DFT results

compound  case  functional  remark  change in adsorption energy relative to the clean surface (positive = weaker binding) [eV]
Ir(MeCp)(cod) adsorbed on Ir(111) precovered with 7.4 O per nm²  1.61 nm² cell, cod: 1,5-cyclooctadiene  rev-vdW-DF2  this method missed its lab check on clean surfaces; includes a transfer of charge that depends on the cell, and is probably overstated; it binds differently on the clean surface  0.03
CH2CH2I adsorbed on Mo(110) with an I precoverage of 5.3 nm⁻²  A = 1.12 nm²  RPBE//rev-vdW-DF2  the same calculation in rev-vdW-DF2 missed its lab check on clean surfaces; the layer rearranges into a higher form than its reference, and a lower one may exist; an adsorbed state may be short-lived  1.00